Calculated properties

compound; case; method; remark; result
amorphous In-Ga-Zn oxide (In:Ga:Zn = 2:2:1); Zn atom (bonded to 4 O at 1.91 to 2.08 Å) (the 2nd highest in coupling of 3 such), defect-free, quenched sample 1; HSE06 on r²SCAN geometries; "such values missed their lab check; a learned potential made the glass; the sign means little, as η is near 1"; zinc-67 quadrupolar coupling C_Q -23.4 MHz
a-InGaZnO4 at a low density of 5.53 g/cm³; Zn atom (bonded to 4 O at 1.85 to 2.12 Å), defect-free, quenched sample 4; r²SCAN with semicore states; "such values missed their lab check; a learned potential made the glass"; zinc-67 quadrupolar coupling C_Q 30.3 MHz
a-In–Ga–Zn–O with cation ratio In:Ga:Zn = 1:3:6; "Zn atom (bonded to 4 O; 2.61 Å from the defect) at an O vacancy (charge +2; the missing O was bonded to 4 Zn; nearest metals Zn at 2.2 Å, Zn at 2.3 Å, Zn at 2.5 Å, Zn at 2.6 Å and Zn at 2.7 Å)"; HSE06 on r²SCAN geometries; "such values missed their lab check; a learned potential made the glass"; zinc-67 quadrupolar coupling C_Q 38.8 MHz
a-In–Ga–Zn–O with cation ratio In:Ga:Zn = 1:1:2; "Zn atom (with a share of the trapped electrons; neighbours O at 1.96, 2.01 and 2.10 Å; nearest metal In at 2.75 Å; 1.94 Å from the defect) at an O vacancy holding one H (charge -1; as H on metal; the missing O was bonded to 2 In and 2 Zn; nearest metals In at 1.7 Å, Zn at 1.9 Å, Zn at 2.0 Å, Zn at 2.6 Å and Zn at 3.3 Å)"; HSE06 on r²SCAN geometries; "such values missed their lab check; a learned potential made the glass; it may ionize in a larger cell; metals trap two of the electrons, and in HSE06 such forms are almost never as stable as charge +1; includes a lasting rearrangement of the glass"; "zinc-67 quadrupolar coupling C_Q 14.0 MHz; quadrupole asymmetry parameter η 0.73"
amorphous gallium zinc oxide with an atomic Ga:Zn ratio of 1:5; "Zn atom (bonded to 4 O; 2.60 Å from the defect) at interstitial H (charge -1; as H on metal; nearest metals Zn at 1.6 Å, Zn at 1.8 Å, Zn at 2.6 Å, Ga at 2.9 Å and Zn at 3.2 Å)"; LAK on r²SCAN geometries; "such values missed their lab check; a learned potential made the glass; usually not the lowest form at this charge"; zinc-67 quadrupolar coupling C_Q 24.0 MHz
amorphous indium zinc oxide with an atomic In:Zn ratio of 1:3; Zn atom (bonded to 4 O at 1.89 to 2.07 Å), defect-free, quenched sample 2; LAK on r²SCAN geometries; "such values missed their lab check; a learned potential made the glass"; zinc-67 quadrupolar coupling C_Q -18.6 MHz
a-In–Ga–Zn–O with cation ratio In:Ga:Zn = 5:1:6; "Zn atom (bonded to 4 O; 3.44 Å from the defect) at interstitial H (charge -1; as H on metal; nearest metals Zn at 1.7 Å, In at 2.0 Å, In at 2.8 Å, In at 3.0 Å and Zn at 3.1 Å)"; HSE06 on r²SCAN geometries; "such values missed their lab check; a learned potential made the glass; usually not the lowest form at this charge"; zinc-67 quadrupolar coupling C_Q 17.5 MHz
a-In–Ga–Zn–O with cation ratio In:Ga:Zn = 4:1:1; "Zn atom (bonded to 5 O; 2.52 Å from the defect) at an O vacancy (charge 0; the missing O was bonded to 2 In, 1 Ga and 1 Zn; nearest metals Ga at 1.3 Å, In at 2.0 Å, In at 2.4 Å, Zn at 2.5 Å and In at 3.5 Å)"; r²SCAN; "such values missed their lab check; a learned potential made the glass"; "zinc-67 quadrupolar coupling C_Q -31.6 MHz; quadrupole asymmetry parameter η 0.62"
a-In–Ga–Zn–O with cation ratio In:Ga:Zn = 2:1:1; "Zn atom (bonded to 4 O; 3.05 Å from the defect) at interstitial H (charge -1; as H on metal; nearest metals In at 1.8 Å, In at 2.3 Å, Zn at 2.4 Å, Zn at 3.0 Å and Zn at 3.1 Å)"; LAK on r²SCAN geometries; "such values missed their lab check; a learned potential made the glass; usually not the lowest form at this charge"; zinc-67 quadrupolar coupling C_Q -19.7 MHz
amorphous In-Ga-Zn oxide (In:Ga:Zn = 4:2:3); "Zn atom (bonded to 4 O; 2.35 Å from the defect) at an O vacancy (charge +2; the missing O was bonded to 1 Ga and 2 Zn; nearest metals Zn at 2.0 Å, Ga at 2.1 Å, Zn at 2.3 Å, In at 3.5 Å and Ga at 3.6 Å)"; HSE06 on r²SCAN geometries; "such values missed their lab check; a learned potential made the glass"; zinc-67 quadrupolar coupling C_Q 40.6 MHz
amorphous Ga-Zn oxide (Ga:Zn = 1:2); "Zn atom (neighbours O at 1.91, 1.99, 1.99 and 2.03 Å; nearest metal Zn at 2.78 Å; 2.46 Å from the defect) at interstitial H (charge +1; as a hydroxyl; nearest metals Zn at 2.5 Å, Zn at 2.5 Å, Zn at 2.5 Å, Zn at 2.9 Å and Ga at 2.9 Å)"; HSE06 on r²SCAN geometries; "such values missed their lab check; a learned potential made the glass"; "zinc-67 quadrupolar coupling C_Q -20.5 MHz; quadrupole asymmetry parameter η 0.47"
amorphous indium zinc oxide with an atomic In:Zn ratio of 1:5; "Zn atom (bonded to 4 O; 2.59 Å from the defect) (the higher in coupling of 2 such) at interstitial H (charge -1; as a hydroxyl; nearest metals Zn at 2.3 Å, Zn at 2.3 Å, In at 2.5 Å, Zn at 2.6 Å and Zn at 2.6 Å)"; r²SCAN; "such values missed their lab check; a learned potential made the glass; it may ionize in a larger cell; metals trap two of the electrons, and in HSE06 such forms are almost never as stable as charge +1; includes a lasting rearrangement of the glass"; "zinc-67 quadrupolar coupling C_Q 29.5 MHz; quadrupole asymmetry parameter η 0.57"
a-In–Ga–Zn–O with cation ratio In:Ga:Zn = 1:1:4; Zn atom (bonded to 4 O at 1.86 to 2.11 Å), defect-free, quenched sample 4; r²SCAN with semicore states; "such values missed their lab check; a learned potential made the glass"; zinc-67 quadrupolar coupling C_Q -23.9 MHz
a-In–Ga–Zn–O with cation ratio In:Ga:Zn = 5:1:3; "Zn atom (with a share of the trapped electrons; neighbours O at 1.95, 1.98 and 2.11 Å; nearest metal Ga at 2.38 Å; 1.71 Å from the defect) at an O vacancy (charge 0; the missing O was bonded to 2 In, 1 Ga and 1 Zn; nearest metals Ga at 1.7 Å, Zn at 1.7 Å, In at 2.5 Å, In at 3.0 Å and Ga at 3.5 Å)"; HSE06 on r²SCAN geometries; "such values missed their lab check; a learned potential made the glass"; "zinc-67 quadrupolar coupling C_Q 20.9 MHz; quadrupole asymmetry parameter η 0.46"
a-In–Ga–Zn–O with cation ratio In:Ga:Zn = 1:2:1; "Zn atom (bonded to 4 O; to 5 O without the defect; 2.57 Å from the defect) at an O vacancy (charge 0; the missing O was bonded to 1 In, 2 Ga and 1 Zn; nearest metals Ga at 1.6 Å, In at 1.7 Å, Ga at 2.5 Å, Zn at 2.6 Å and In at 3.8 Å)"; LAK on r²SCAN geometries; "such values missed their lab check; a learned potential made the glass; the sign means little, as η is near 1"; zinc-67 quadrupolar coupling C_Q 13.6 MHz
a-In–Ga–Zn–O with cation ratio In:Ga:Zn = 2:1:2; "Zn atom (bonded to 5 O; to 4 O without the defect; 3.36 Å from the defect) at an O vacancy (charge 0; the missing O was bonded to 1 In, 1 Ga and 1 Zn; nearest metals Ga at 1.5 Å, Zn at 1.6 Å, In at 2.2 Å, Zn at 3.3 Å and Zn at 3.4 Å)"; HSE06 on r²SCAN geometries; "such values missed their lab check; a learned potential made the glass"; zinc-67 quadrupolar coupling C_Q 21.3 MHz
a-In–Ga–Zn–O with cation ratio In:Ga:Zn = 1:3:2; "Zn atom (bonded to 5 O; 3.61 Å from the defect) at an O vacancy (charge +2; the missing O was bonded to 2 Ga and 1 Zn; nearest metals Ga at 2.3 Å, Zn at 2.7 Å, Ga at 3.2 Å, Ga at 3.4 Å and Zn at 3.5 Å)"; LAK on r²SCAN geometries; "such values missed their lab check; a learned potential made the glass"; zinc-67 quadrupolar coupling C_Q 5.3 MHz